First-principles data

At the PBEsol on HSE06 geometries level, C_O–Cl_O in alpha-Al₂O₃ (charge 0, spin 1/2, about C1 symmetry, nucleus: Al with 3 O at 1.76 to 1.87 Å, 1 C at 1.97 Å and 1 Cl at 2.19 Å, 1.97 Å from the atom with the most spin) shows a quadrupole coupling eQVzz/h of ²⁷Al of 11.1 MHz and a net spin on the atom (in its Voronoi cell) of 0.023 electrons. At the r2SCAN on HSE06 geometries level, S_N–Zr_Al in AlN (charge -1, spin 1/2, about C1 symmetry, nucleus: Al with 4 N at 1.86 to 1.96 Å, 2.68 Å from the atom with the most spin) (remark: the ground state is unsure) shows a quadrupole coupling eQVzz/h of ²⁷Al of -2.49 MHz and a net spin on the atom (in its Voronoi cell) of 0.041 electrons.